Computed values

Ca5Mg (Cmmm)
functional: DFT (r2SCAN)
calculated band gap: 0.00 eV

Na2In2IrO6 (C2/m, #12)
functional: DFT (r2SCAN)
atomic volume: 13.1 Å^3/atom

Rb2Na4Co2O5 (P42/mnm, #136)
functional: DFT (r2SCAN)
AFM ordering temperature (T_N): 16 K
mean-field critical temperature: 351 K
Curie–Weiss θ: -357 K
magnon bandwidth W: 25 meV

Sr2Mg4InGe3 (P-4m2, #115)
functional: DFT (r2SCAN)
electric field gradient V_zz at Sr: 2.73 ×10²¹ V/m²
η_Q(Sr): 0.52
Sr quadrupolar coupling magnitude: 20.1 MHz
highest pure quadrupole resonance frequency of strontium: 3.28 MHz
electric field gradient V_zz at In: -20.7 ×10²¹ V/m²
η_Q(In): 0.00

Au8Al2Bi (C2/m)
functional: DFT (r2SCAN)
unscreened Drude plasma frequency ħω_p: 5.38 eV
minimum unscreened plasma energy over polarizations: 5.13 eV
Q_LSP (−ε′/ε″) at 633 nm: 0.85
opaque-surface solar absorptance α_sol: 26 %
visible light transmission (VLT) through a 10 nm film: 19 %
width of the hyperbolic region: 0.00 eV

SbP5O14 (Pnma)
functional: hybrid DFT (HSE06)
calculated band gap: 6.32 eV

ordered Mg0.5Zn2.5Au2 (C2/m, #12)
functional: DFT (r2SCAN)
L* (CIELAB colour): 90
CIELAB a*: 1
b*: -1
chroma (C*_ab): 1

MoCrB2 (I-4m2, #119)
functional: DFT (r2SCAN)
atomic volume: 9.4 Å^3/atom

K3Sc2CrSe6 (C2/m, #12)
functional: r2SCAN+rVV10 shifted to the HSE06 gap
n(589 nm, E ⊥ ab): 2.55
refractive index n along [010] at λ = 589 nm: 3.09
index of refraction along a at a wavelength of 589 nm: 3.09

C18H18OSi (P21, #4)
functional: hybrid DFT (HSE06)
calculated lowest direct bandgap: 4.00 eV
calculated band gap with SOC: 3.97 eV

HgGeS (P3m1)
functional: r2SCAN+rVV10
closest Ge–S contact distance: 2.40 Å
nearest-neighbour spacing d(Hg–Hg): 3.44 Å

BaSr7Mn3Ti5O24 (Cm, #8)
functional: r2SCAN+U
44 component of the elastic stiffness tensor in Voigt notation: 126 GPa
55 component of the elastic stiffness tensor in Voigt notation: 126 GPa
66 component of the elastic stiffness tensor in Voigt notation: 114 GPa
15 component of the elastic stiffness tensor in Voigt notation: -2.1 GPa
25 component of the elastic stiffness tensor in Voigt notation: -1.2 GPa
35 component of the elastic stiffness tensor in Voigt notation: -0.7 GPa

LiBaP (P-6m2, #187)
functional: r2SCAN+rVV10
average Bader volume per Li atom: 3.9 Å^3
average Bader volume per Ba atom: 29.6 Å^3
average Bader volume per P atom: 41.8 Å^3

ZrRhGa5 (P4/mmm, #123)
functional: DFT (r2SCAN)
shear modulus G: 52.9 GPa
Young's modulus of elasticity: 138 GPa
lateral contraction ratio ν: 0.31
crystallographic density D_x: 7.66 g/cc
incompressibility K: 118 GPa
A^U: 0.25

Rb2NaBr3 (C2/c, #15)
functional: r2SCAN+rVV10
average Rb Bader charge: 0.83 e
average Na Bader charge: 0.89 e
average Br Bader charge: -0.85 e

Eu2YTaO7 (Cmcm, #63)
functional: DFT (r2SCAN)
atomic volume: 13.6 Å^3/atom

BaNbF6 (R-3m, #166)
functional: r2SCAN shifted to the HSE06 gap
calculated E_onset − E_g: 0.07 eV
direct optical absorption onset E_onset at 10 μm⁻¹: 7.87 eV
direct contribution to the absorption coefficient at 589 nm: 0.00 per μm
η_max of an ideal 0.5 μm thick solar cell (direct transitions only): 3.7 %

Zn(BF4)2 (C2/c, #15)
functional: r2SCAN+rVV10
formation energy: -2.91 eV/atom

Sr5Ti5O13 (P-1, #2)
functional: r2SCAN+U
average Sr Bader charge: 1.59 e
average Ti Bader charge: 2.00 e
average O Bader charge: -1.38 e

NH4VO2(HPO4) (Pca21)
functional: r2SCAN+rVV10
VB1–VB2 splitting: 0.01 eV

Cs2ZnGeTe4 (I-42m, #121)
functional: r2SCAN+rVV10
hull distance: 13 meV atom⁻¹
cohesive energy of the solid: 2.90 eV/atom
crystallographic density D_x: 5.22 g/cc
formation energy with SOC: -0.733 eV/atom

U4Ru7As6 (Im-3m, #229)
functional: DFT (r2SCAN)
net magnetic moment μ: 0.00 μ_B/atom

Na4InPu3S8 (R-3m, #166)
functional: DFT (r2SCAN)
formation energy: -1.71 eV/atom

Zr2Ta2Rh (I4/mmm, #139)
functional: DFT (r2SCAN)
zirconium 4d occupation number per atom: 3.0
barycentre of the filled part of the Zr 4d band referenced to the Fermi energy: -2.04 eV
tantalum 5d occupation number per atom: 4.0
barycentre of the filled part of the Ta 5d band referenced to the Fermi energy: -1.61 eV
rhodium 4d occupation number per atom: 8.4
barycentre of the filled part of the Rh 4d band referenced to the Fermi energy: -2.89 eV